Simulation summary

1. amorphous Al$_{2}$O$_{3}$ film surface with an areal OH density of 7.2/nm², MoO2Cl2 adsorbed on a full inhibitor layer of bis(dimethylamino)dimethylsilane (bound by SiMe2(NMe2)2 + H* → SiC4H12N* + C2H7N; 1.8 per nm²), 1.11 nm² cell: transition-state theory on HSE06-D3(BJ)//r2SCAN+rVV10 (remark: not checked against measurements; one patch of a glass that a learned potential made; the slab has a lower form; with estimated vibrations) Arrhenius activation energy for molecular desorption (400 °C) 1.64 eV, log10 of the molecular desorption rate constant in s⁻¹ at 250 °C 1.9, log10 of the molecular desorption rate constant in s⁻¹ at 400 °C 5.5, log10 of the molecular desorption rate constant in s⁻¹ at 550 °C 7.7